DFT results

We ran TASK on HgAlSbS (space group R3m) and found that its hole mass (harmonic mean over directions) is 0.225 m_e.